DFT results

With r2SCAN, we obtain for orthorhombic TbPdGe (#44) a N(E_F) of 0.37 per eV per atom.
With r2SCAN, we obtain for hexagonal YAu3Zn2 (#194) a N(E_F) of 0.32 per eV per atom.
Calculations on tetragonal Pd4CuAl5 (#123) with r2SCAN yield a N(E_F) of 0.25 per eV per atom.
With r2SCAN, we obtain for monoclinic La4NiGa (#11) a N(E_F) of 0.73 per eV per atom.
With r2SCAN, we obtain for tetragonal ScMg4Ag (#123) a N(E_F) of 0.55 per eV per atom.
With r2SCAN, we obtain for Nb2MoFe (P4/mmm) a N(E_F) of 0.75 per eV per atom.
With r2SCAN, we obtain for tetragonal ScMg4Zn5 (#123) a N(E_F) of 0.36 per eV per atom.
With r2SCAN, we obtain for trigonal Zr2C (#164) a N(E_F) of 0.50 per eV per atom.